At the BEEF-vdW on rescaled rev-vdW-DF2 geometries level, Ag-substituted Nb(110) (one host atom replaced in the top layer) (remark: the same calculation in rev-vdW-DF2 missed its lab check on pure metals) shows a substitution energy (Ag taken from solid Ag, Nb returned to solid Nb) of -0.07 eV and a segregation energy (from the like site 4.6 Å deep, negative if this site is favored) of -0.75 eV.
At the RPBE//rev-vdW-DF2 level, Al(EtCp)Cl adsorbed on Al/Ir-terminated IrAl(110) (remark: the same calculation in rev-vdW-DF2 missed its lab check) shows a formation energy (against Al(s), CH4(g), HCl(g) and H2(g)) of 5.36 eV.
According to PBEsol on HSE06 geometries, a Hf-site vacancy in monoclinic hafnium(IV) oxide (P2₁/c) (charge -3, spin 1/2, about C1 symmetry, nucleus: Hf with 7 O at 1.95 to 2.28 Å, 4.65 Å from the atom with the most spin) (remark: this charge is never the stable one) has a net spin on the atom (in its Voronoi cell) of 0.001 electrons.
According to harmonic transition-state theory on rev-vdW-DF2, the reaction PF2O* → PF2* + O* on Mo(110) (remark: this method missed its lab check on barriers) has a log10 of the forward rate constant in s⁻¹ (200 °C) of 7.8, a log10 of the forward rate constant in s⁻¹ (300 °C) of 8.8, a log10 of the forward rate constant in s⁻¹ (400 °C) of 9.4 and a log10 of the backward rate constant in s⁻¹ (300 °C, per site at unit coverages) of 0.8.
At the transition-state theory on r²SCAN+rVV10 level, the reaction Hf(NEtMe)4 → Hf(NEtMe)3* + NEtMe* (Hf(NEtMe)4 = tetrakis(ethylmethylamido)hafnium) on bare TiN(100) (1.16 nm² cell, gas at 10 Pa) (remark: this method missed its lab check on sticking probabilities; crowded by its periodic images; with estimated vibrations) shows a log10 of the prefactor of the reaction from the adsorbed state in s⁻¹ (250 °C) of 13.0 and a log10 of the rate constant of the reaction from the adsorbed state in s⁻¹ (250 °C) of -0.3.
At the ωB97M-V with measured sublimation enthalpies and rev-vdW-DF2's formation energy of the solid level, the reaction CoCp(CO)2(g) + 2 SiH3CH3(g) → CoSi2(s) + C2H4(g) + 5/2 C2H2(g) + 2 CO(g) + 4 H2(g) (remark: this method missed its lab check) shows a reaction enthalpy at 298 K of 4.75 eV.
According to ωB97X-D3(BJ), gaseous GaCl2(NMe2)⁺ (doublet, cation of: dichloro(dimethylamido)gallium) has a Hirshfeld charge on the Ga atom of 0.66 e, a Hirshfeld charge on each Cl atom of -0.08 e, a Hirshfeld charge on the dimethylamido ligand of 0.50 e, a Hirshfeld spin population on the Ga atom of 0.04, a Hirshfeld spin population on each Cl atom of 0.00 and a Hirshfeld spin population on the dimethylamido ligand of 0.96.
At the LAK ΔSCF on r²SCAN geometries level, a Zn atom (with a share of the trapped electrons; neighbours O at 1.96, 1.99 and 2.08 Å; nearest metal Zn at 2.46 Å; 2.44 Å from the defect) at interstitial H (charge -1; as a hydroxyl; nearest metals Ga at 2.4 Å, Zn at 2.4 Å, Zn at 2.6 Å, Zn at 2.7 Å and Zn at 2.9 Å) in amorphous multicomponent oxide with In, Ga and Zn cations in a mole ratio of 2:1:2 (remark: not checked against measurements; a learned potential made the glass; metals trap two of the electrons, and in HSE06 such forms are almost never as stable as charge +1; includes a lasting rearrangement of the glass; without the cell's charged background, about 0.2 eV higher per unit of positive charge) shows a core-level Zn 2p binding-energy shift (relative to its element's mean in the defect-free film) of 0.20 eV.
According to r²SCAN+rVV10 with HSE06 band edges, interstitial Ti in monoclinic As2Se3 (P21/c) (remark: a lower state may be missing; a charge may not be stable) has a highest stable charge of 4 e.
According to rev-vdW-DF2, the band of the Si-O stretch of OH bonded to Si (mixed with the motion of the slab's own bonds; one mode per cell) at the reacting site after the step O-H* + SiPh(OMe)3 → O-SiPh(OMe)2* + MeOH on OH-terminated amorphous SiO₂ (4.1 OH nm⁻²) (supercell cross-section 1.5 nm²) (remark: not checked against measurements; one small patch, and a learned potential made the glass; the product may have lower forms) has an infrared intensity (per cell, field normal to the surface) of 25 km/mol.
At the r²SCAN-D4//ωB97X-D3(BJ) level, the gas-phase dissociative electron attachment e⁻ + YCl3(AsH3) → YCl2(AsH3)⁻ + Cl (remark: not checked against measurements; a ground state's spin is unsure) shows a thermochemical threshold energy at 0 K of 4.72 eV.
According to optB88-vdW on rev-vdW-DF2 geometries, an ordered monolayer of the phosphonic acid C6H6F9O3P (R-PO(OH)2 → RPO3H* + H*, R = 1H,1H,2H,2H-perfluorohexyl, H* on a surface anion) on pristine Cu₂O(111) (1-molecule cell, 3.23 molecules/nm²) (remark: this kind of calculation missed its lab check; such changes were mostly too negative; a non-stoichiometric surface may be more stable; includes a rearrangement of the surface) has a change in work function on coating (the step in the vacuum level, with no band bending) of 0.62 eV.
At the DFT (r2SCAN) level, an O atom (bonded to 3 In and 1 Ga; 3.48 Å from the defect) at an O vacancy (charge 0; the missing O was bonded to 1 In and 2 Ga; nearest metals Ga at 1.5 Å, Ga at 1.6 Å, In at 2.3 Å, In at 3.5 Å and Ga at 3.6 Å) in a-In-Ga-O (cation ratio In:Ga = 1:1) (remark: not checked against measurements; a learned potential made the glass; includes a lasting rearrangement of the glass; with the core hole its sign may differ) shows an initial-state O 1s binding-energy shift (relative to its element's mean in the defect-free film) of 0.10 eV and an initial-state O 1s binding-energy shift (relative to the same atom without the defect) of -0.09 eV.
At the PBEsol ΔSCF on r²SCAN+rVV10 geometries level, a surface P atom (bonded to 3 Ga; level with the surface's top heavy atom; one of 6 alike) of clean GaP(110) surface shows a core-level P 2p3/2 binding energy (from the vacuum level, calibrated to one measured line) of 133.63 eV and a core-level P 2p3/2 binding-energy shift (relative to the substrate's own line) of -0.26 eV.
At the DFT-PBEsol level, wurtzite AlN containing 16.7 at.% gadolinium relative to total cations ((0001) film, -1% biaxial strain, one Al₄₀Gd₈N₄₈ SQS, single-domain) (remark: not checked against measurements) shows a piezoelectric constant e33 of 1.49 C/m², a piezoelectric constant e31 of -0.75 C/m², a piezoelectric constant e15 of -0.50 C/m² and a piezoelectric constant e31,f of a clamped film of -1.34 C/m².
At the r²SCAN+rVV10 level, a free-standing (100) slab of tetragonal (P42/nmc) Hf₀.₅Zr₀.₅O₂ with 8 cation layers (bare slab biaxially strained by -3%, Hf and Zr on alternating cation planes, indices based on a 3.6 × 3.6 × 5.2 Å unit cell) (remark: this method missed its lab check; the film left that phase as it relaxed, and what it became depends on the search) shows a change from the bulk in the spacing between cation layers 7 and 8 (counted from the face with the higher vacuum level) of -12.1 %.